Calculations on Sr2MnAs2 (space group Ibam) with r2SCAN meta-GGA yield a net magnetic moment μ of 0.00 μB per atom.